Simulation summary

According to r2SCAN+rVV10, AuInSe2 [P-421m] has a ΔE(VB1–VB2) of 0.00 eV.
At the r2SCAN level, CoFeS3 [Cmc21] shows a V_zz(Co) of -1.74 ×10²¹ V/m², a cobalt electric field gradient (EFG) asymmetry parameter of 0.51, an unsigned quadrupole coupling constant (QCC) of Co of 17.7 MHz, a highest nuclear quadrupole resonance frequency of cobalt of 3.69 MHz, a V_zz(Fe) of 2.93 ×10²¹ V/m² and an iron electric field gradient (EFG) asymmetry parameter of 0.85.
According to r2SCAN, CaLaRu2Ge2 [P4mm] has a shear modulus of elasticity of 43.3 GPa, a Young's modulus of elasticity of 109 GPa, a Poisson's ratio of 0.26, a ρ_calc of 6.81 g/cm^3, a hydrostatic bulk modulus of 70.1 GPa and a universal anisotropy of 1.1.
At the r2SCAN level, LaPdAs [P-6m2] shows a V/N of 22.5 A^3/atom.